DFT results

Experimentally, Al5 Co2 (P63/mmc) has a formation enthalpy of -294 kJ/mol, or -0.435 eV/atom (ε). When Al5 Co2 (P63/mmc, hexagonal) is calculated with DFT (LDA) (remark: doubtful: it includes the strain energy of another functional's geometry), the formation energy from the elements is -0.51 eV per atom.
When Ba2 In1 Lu1 O5 (Cm, monoclinic) is calculated with hybrid DFT (HSE06), the formation energy from the elements is -2.64 eV per atom.
We ran hybrid DFT (HSE06) on Ag3 Co1 Cu2 (P3m1, trigonal) (remark: doubtful: it includes the strain energy of another functional's geometry) and found that its formation energy from the elements is 0.12 eV per atom.
We ran r2SCAN+rVV10 on Ag1 In4 Rh5 (P4/mmm, tetragonal) and found that its formation energy from the elements is -0.38 eV per atom.
We ran hybrid DFT (HSE06) on As1 P2 Sr1 (P-1, triclinic) and found that its formation energy from the elements is -0.69 eV per atom.
We ran hybrid DFT (HSE06) on Hg1 Te3 Zn2 (Cc, monoclinic) and found that its formation energy from the elements is -0.50 eV per atom.
When Ge2 Ni2 Ti1 Zr1 (R3m, rhombohedral) is calculated with r2SCAN+rVV10, the formation energy from the elements is -0.80 eV per atom.
When Ca1 La4 Te5 (I4/mmm, tetragonal) is calculated with DFT (r2SCAN), the formation energy from the elements is -1.85 eV per atom.